Ca2MnAl2Si3O12(OH) (P21/m): theory against experiment

Density: calculated: r2SCAN+U 3.48 g/cm³ | measured: 3.4 g/cm³ (piemontite)